Calculated properties

rev-vdW-DF2 gives Mo3Se4Te2 (P3m1) (at a pressure of 3 GPa) a calculated min. direct gap of 0.800 eV.

optB88-vdW predicts that Mg3Sn3Se2Te4 (C2/m) (uniaxial [001] strain of +3%, laterally clamped) has a calculated min. direct gap of 0.652 eV.

HSE gives Mo2FeTe4 (P-1) (on the lattice of Mo2RuTe4) a calculated min. direct gap of 0.679 eV.

TPSSh gives BaSr3SeTe3 (Amm2) a calculated min. direct gap of 2.335 eV.

HSE06+D3 gives In4Ga2Te3Se3 (P3m1) (-1.2% biaxial strain in the (0001) plane) a calculated min. direct gap of 1.271 eV, a strain energy per atom of 2.443 meV/atom and a mean in-plane stress σ∥ (positive = tensile) of -1.226 GPa.

M05-2X gives Te2Se (R3m) (biaxially strained by -2.4% in the (0001) plane) a calculated min. direct gap of 2.909 eV.

HSE12 predicts that BaSnV2O8 (P-3m1) (with the lattice vectors of BaTiV2O8) has a calculated min. direct gap of 5.531 eV.

HSE06+D3(BJ) gives C20H17N3O3 (P1) a calculated min. direct gap of 4.119 eV.